Computed values

Cs2HfCl4F2 (C2/m) by r2SCAN+rVV10 → electron mass (normal to the ab plane) 1.7 m_e, electron mass (along b) 1.7 m_e
CsPb₃Cl₇ (cesium lead chloride) (C2/m) by r2SCAN+rVV10 → electron mass (at 4° from [101]) 0.31 m_e, electron mass (along b) 0.48 m_e, electron mass (at 17° from [10−1]) 4.4 m_e
C₈H₁₀Cl₃PTi (P-1) by r2SCAN+rVV10 → electron mass (at 16° from the normal to the ac plane) 11 m_e, electron mass (at 9° from a) 23 m_e
YScCr₂O₆ (yttrium scandium chromium oxide) (R3) by r2SCAN+U → electron mass (in the ab plane) 3.6 m_e, electron mass (along c) 3.5 m_e
Lu4Al2O9 (P21/c) by DFT-r2SCAN → electron mass (at 26° from the normal to the bc plane) 0.42 m_e, electron mass (across that direction) 0.43 m_e
RbGaSnF₆ (rubidium gallium tin fluoride) (P3) by DFT-r2SCAN → electron mass (in the ab plane) 0.78 m_e, electron mass (along c) 1.3 m_e
HgThV₂O₈ (mercury thorium vanadium oxide) (I-4m2) by DFT-r2SCAN → electron mass (in the ab plane) 2.1 m_e, electron mass (along c) 0.99 m_e
AgMnSnS4 (Imma) by DFT-r2SCAN → electron mass (along c) 0.26 m_e, electron mass (along a) 0.80 m_e, electron mass (along b) 0.97 m_e
PdC₁₀N₂H₈I₂Cl₂ (P-1) by r2SCAN+rVV10 → electron mass (along c) 0.99 m_e, electron mass (at 6° from the normal to the bc plane) 13 m_e, electron mass (at 6° from b) 50 m_e
Cs₂Li₂CeO₄ (cesium lithium cerium oxide) (C2/m) by DFT-r2SCAN → electron mass (along b) 14 m_e
Li₂UF₅ (lithium uranium fluoride) (Pmmn) by r2SCAN+U → electron mass (along c) 0.64 m_e, electron mass (along a) 0.87 m_e, electron mass (along b) 1.3 m_e
CuCmS₂ (P2₁/c) by DFT-r2SCAN → electron mass (along b) 0.55 m_e, electron mass (at 16° from the normal to the ab plane) 0.56 m_e, electron mass (at 16° from a) 2.1 m_e